Relaxed structures from a DFT study of the reaction Ca* + MoF6(g) → [1 Mo in Ca's place, with 4 F adsorbed]* + CaF2(g) at a top Ca atom (originally bonded to 5 O) on bare CaO(100)

They can include metastable forms and reference structures, such as a clean host or a free molecule. Learned potentials proposed many of the starting structures, and made any amorphous part.

A slab (Ca47F4MoO48), relaxed in r2SCAN+rVV10 with the first 24 atoms held:
100
Lattice="12.1866 0 0 4.6871 11.2492 0 0 0 27.5" pbc="T T F"
O 0 0.001 6.023
Ca 9.844 0.47 6
O 7.499 0.938 6.024
Ca 5.157 1.407 6
O 2.812 1.876 6.024
Ca 12.656 2.345 6
O 10.311 2.813 6.023
Ca 7.969 3.282 6
O 5.623 3.75 6.023
Ca 3.282 4.218 6.001
O 13.123 4.688 6.023
Ca 10.781 5.157 6.001
O 8.436 5.625 6.024
Ca 6.093 6.094 6
O 3.749 6.563 6.024
Ca 13.593 7.032 6
O 11.249 7.5 6.023
Ca 8.906 7.969 6
O 6.562 8.437 6.024
Ca 4.219 8.906 6.001
O 14.061 9.375 6.024
Ca 11.718 9.844 6
O 9.374 10.313 6.023
Ca 7.031 10.781 6
O 7.966 3.265 8.35
O 10.798 5.153 8.344
Ca 8.43 5.638 8.328
O 6.082 6.081 8.341
O 8.923 7.976 8.347
Ca 6.56 8.441 8.349
O 4.208 8.91 8.349
O 7.028 10.793 8.345
O 9.841 0.48 8.361
Ca 7.496 0.93 8.368
O 5.153 1.409 8.357
Ca 2.804 1.863 8.373
O 12.644 2.349 8.359
Ca 10.309 2.811 8.358
Ca 5.626 3.756 8.359
O 3.29 4.218 8.354
Ca 13.136 4.688 8.365
Ca 3.766 6.575 8.376
O 13.592 7.035 8.365
Ca 11.241 7.505 8.361
Ca 14.076 9.377 8.377
O 11.718 9.834 8.359
Ca 9.357 10.303 8.376
Ca 4.69 11.243 8.377
O 8.455 5.616 10.595
O 6.574 8.422 10.635
Ca 5.147 1.404 10.737
Ca 7.951 3.342 10.715
Ca 3.324 4.217 10.735
Ca 10.734 5.179 10.691
Ca 13.603 7.035 10.748
Ca 11.703 9.813 10.743
O 12.169 0.022 10.79
Ca 9.841 0.475 10.765
O 7.486 0.923 10.782
O 2.804 1.881 10.789
Ca 12.648 2.347 10.757
O 10.278 2.861 10.837
O 5.646 3.75 10.813
O 13.151 4.694 10.764
Ca 6.177 6.126 10.767
O 3.776 6.555 10.81
O 11.229 7.476 10.833
Ca 8.827 7.921 10.789
Ca 4.289 8.912 10.81
O 14.056 9.377 10.794
O 9.374 10.3 10.785
Ca 6.996 10.723 10.802
F 7.896 3.039 13.016
F 11.094 5.121 12.973
O 9.784 0.562 13.1
Ca 7.476 0.796 13.109
O 5.159 1.384 13.087
Ca 2.769 1.843 13.133
O 12.596 2.428 13.096
O 3.324 4.213 13.086
Ca 13.283 4.658 13.09
O 6.179 6.03 13.11
Ca 3.719 6.595 13.116
O 13.59 7.015 13.105
F 9.073 8.171 13.087
O 4.147 8.855 13.105
Ca 14.081 9.37 13.142
O 11.713 9.787 13.103
Ca 9.361 10.397 13.102
O 7.096 10.838 13.094
Ca 10.281 2.878 13.152
Ca 5.522 3.612 13.238
Ca 11.282 7.495 13.155
Ca 12.081 0.143 13.279
Ca 6.171 9.039 14.143
O 8.885 5.494 14.43
Mo 7.201 5.842 14.64
F 5.143 10.59 15.239
O 6.397 4.445 15.338
O 6.942 7.352 15.52

A slab (Ca47F4MoO48), relaxed in r2SCAN+rVV10 with the first 24 atoms held:
100
Lattice="12.1866 0 0 4.6871 11.2492 0 0 0 27.5" pbc="T T F"
O 0 0.001 6.023
Ca 9.844 0.47 6
O 7.499 0.938 6.024
Ca 5.157 1.407 6
O 2.812 1.876 6.024
Ca 12.656 2.345 6
O 10.311 2.813 6.023
Ca 7.969 3.282 6
O 5.623 3.75 6.023
Ca 3.282 4.218 6.001
O 13.123 4.688 6.023
Ca 10.781 5.157 6.001
O 8.436 5.625 6.024
Ca 6.093 6.094 6
O 3.749 6.563 6.024
Ca 13.593 7.032 6
O 11.249 7.5 6.023
Ca 8.906 7.969 6
O 6.562 8.437 6.024
Ca 4.219 8.906 6.001
O 14.061 9.375 6.024
Ca 11.718 9.844 6
O 9.374 10.313 6.023
Ca 7.031 10.781 6
O 9.846 0.47 8.336
O 7.963 3.271 8.325
Ca 8.44 5.628 8.321
O 6.083 6.101 8.345
Ca 12.185 0.005 8.37
Ca 7.498 0.932 8.366
O 5.152 1.411 8.356
Ca 2.808 1.876 8.377
O 12.647 2.346 8.36
Ca 10.31 2.811 8.36
Ca 5.623 3.75 8.357
O 3.285 4.221 8.351
Ca 13.124 4.681 8.372
O 10.797 5.155 8.35
Ca 3.754 6.564 8.372
O 13.588 7.028 8.362
Ca 11.248 7.501 8.37
O 8.911 7.986 8.353
Ca 6.562 8.442 8.365
O 4.223 8.903 8.356
Ca 14.061 9.375 8.371
O 11.716 9.831 8.362
Ca 9.379 10.318 8.374
O 7.033 10.78 8.353
O 8.453 5.636 10.574
Ca 9.816 0.493 10.746
Ca 7.967 3.324 10.694
Ca 3.314 4.213 10.742
Ca 10.711 5.139 10.742
Ca 6.176 6.078 10.737
Ca 8.883 7.921 10.734
Ca 7.038 10.792 10.75
O 0.013 0.005 10.763
O 7.498 0.933 10.753
Ca 5.201 1.422 10.77
O 2.807 1.882 10.791
Ca 12.606 2.357 10.786
O 10.272 2.843 10.809
O 5.629 3.763 10.786
O 13.132 4.681 10.78
O 3.768 6.56 10.81
Ca 13.577 7.017 10.754
O 6.58 8.438 10.816
Ca 4.228 8.907 10.755
O 14.052 9.342 10.764
Ca 11.721 9.861 10.785
O 9.382 10.316 10.793
O 11.218 7.475 10.857
F 7.798 3.14 12.888
O 9.887 0.376 12.972
F 11.066 5.105 13.026
F 8.954 8.209 13.039
Ca 12.138 0.043 13.114
O 5.149 1.404 13.119
Ca 2.776 1.855 13.129
O 12.625 2.359 13.137
O 3.314 4.226 13.084
Ca 13.249 4.627 13.111
O 6.224 6.102 13.059
Ca 3.692 6.587 13.129
O 13.578 6.999 13.107
O 4.225 8.88 13.086
Ca 14.08 9.371 13.111
O 11.705 9.786 13.145
Ca 9.411 10.444 13.128
O 7.044 10.817 13.092
Ca 11.27 7.493 13.173
Ca 6.501 8.621 13.244
Ca 5.536 3.624 13.255
Ca 7.604 0.873 13.388
Ca 10.173 2.761 13.412
O 8.855 5.549 14.519
Mo 7.169 5.908 14.656
F 8.823 1.923 14.932
O 6.904 7.506 15.348
O 6.257 4.587 15.366

A slab (Ca47F4MoO48), relaxed in r2SCAN+rVV10 with the first 24 atoms held:
100
Lattice="12.1866 0 0 4.6871 11.2492 0 0 0 27.5" pbc="T T F"
O 0 0.001 6.023
Ca 9.844 0.47 6
O 7.499 0.938 6.024
Ca 5.157 1.407 6
O 2.812 1.876 6.024
Ca 12.656 2.345 6
O 10.311 2.813 6.023
Ca 7.969 3.282 6
O 5.623 3.75 6.023
Ca 3.282 4.218 6.001
O 13.123 4.688 6.023
Ca 10.781 5.157 6.001
O 8.436 5.625 6.024
Ca 6.093 6.094 6
O 3.749 6.563 6.024
Ca 13.593 7.032 6
O 11.249 7.5 6.023
Ca 8.906 7.969 6
O 6.562 8.437 6.024
Ca 4.219 8.906 6.001
O 14.061 9.375 6.024
Ca 11.718 9.844 6
O 9.374 10.313 6.023
Ca 7.031 10.781 6
O 10.785 5.149 8.349
Ca 8.431 5.626 8.327
O 6.078 6.095 8.343
O 13.576 7.028 8.331
O 8.907 7.986 8.345
O 4.23 8.91 8.334
O 9.845 0.47 8.357
Ca 7.507 0.934 8.376
O 5.161 1.421 8.365
Ca 2.813 1.883 8.377
O 12.654 2.344 8.352
Ca 10.314 2.804 8.37
O 7.964 3.267 8.358
Ca 5.624 3.756 8.362
O 3.288 4.213 8.364
Ca 13.122 4.686 8.372
Ca 3.738 6.565 8.362
Ca 11.249 7.5 8.359
Ca 6.562 8.44 8.359
Ca 14.065 9.372 8.366
O 11.718 9.842 8.356
Ca 9.382 10.318 8.374
O 7.037 10.78 8.359
Ca 4.689 11.246 8.368
O 8.409 5.629 10.589
Ca 8.004 3.338 10.741
Ca 10.708 5.17 10.731
Ca 6.105 6.102 10.718
O 3.728 6.566 10.718
Ca 13.578 7.035 10.742
Ca 8.91 7.91 10.72
Ca 4.2 8.873 10.746
O 0.018 0.007 10.762
Ca 9.848 0.429 10.774
O 7.507 0.937 10.796
Ca 5.178 1.441 10.758
O 2.829 1.886 10.795
Ca 12.648 2.344 10.752
O 10.299 2.809 10.827
Ca 3.291 4.275 10.789
O 13.096 4.664 10.787
O 11.203 7.497 10.793
O 6.608 8.407 10.809
O 14.061 9.366 10.76
Ca 11.739 9.815 10.766
O 9.386 10.335 10.792
Ca 7.042 10.775 10.753
O 5.659 3.785 10.859
F 7.942 3.038 13.038
F 5.704 6.186 13
O 13.448 6.926 12.972
F 8.948 8.212 13.028
O 4.354 8.946 12.977
O 9.854 0.423 13.122
Ca 7.516 0.807 13.127
O 5.194 1.479 13.116
Ca 2.811 1.896 13.132
O 12.665 2.339 13.091
O 3.287 4.23 13.146
Ca 13.18 4.658 13.114
O 10.596 5.15 13.055
Ca 6.543 8.433 13.134
O 11.697 9.851 13.117
Ca 9.391 10.455 13.117
O 7.075 10.757 13.102
Ca 4.737 11.197 13.113
Ca 5.607 3.805 13.182
Ca 10.39 2.62 13.254
Ca 11.338 7.608 13.252
Ca 3.514 6.722 13.419
Ca 14.151 9.332 13.368
O 7.897 5.629 14.44
Mo 9.599 5.336 14.616
F 14.918 8.059 15.014
O 9.909 3.767 15.348
O 10.416 6.711 15.338
